Simulation summary

- AlCo5O8 in R-3m, no. 166, 600 K: r2SCAN+U percentage ratio of third-order to harmonic forces under classical thermal sampling 19, 100 × τ_4ph⁻¹/τ_total⁻¹ for heat-carrying modes 5, 100 × κC/(κP + κC) 2
- TiF4 (titanium(IV) fluoride) in P21/c, no. 14: r2SCAN+rVV10 ω_max 829 cm^-1, maximum longitudinal phonon frequency at the Gamma point 829 cm^-1, mean vibrational frequency 324 cm^-1, first-moment Debye temperature 622 K, largest phonon band gap 78 cm^-1, vibrational zero-point energy 60.3 meV atom⁻¹